First-principles data

- rhombohedral Li<sub>3</sub>AuO<sub>2</sub> in No. 167: MACE-MPA-0+D3(BJ) (machine-learned potential) energy of formation -1.41 eV/atom
- cubic Li<sub>3</sub>SbO<sub>4</sub> in No. 215: PBEsol+D3(BJ) energy of formation -1.36 eV/atom